At the r²SCAN level, a Sb atom occupying a Zn lattice site (Sb(Zn)) in ZnInGaO₄ (IGZO) [R3m, #160] (ordered approximant, net defect charge +1 e) shows a minimum principal value of the onsite force-constant tensor Φii of the antimony atom of 15.4 eV/Å², a middle eigenvalue of the on-site force-constant matrix of Sb of 16.2 eV/Å² and an on-site force constant of Sb along the stiffest direction of 16.6 eV/Å².
According to HSE06, a Sb atom occupying a Ge lattice site (Sb(Ge)) in zinc blende Ge₀.₅Si₀.₅ [F4̄3m, #216] (ordered approximant, net defect charge +1 e) has a diagonal element of the isotropic on-site force-constant matrix of Sb of 12.9 eV/Å².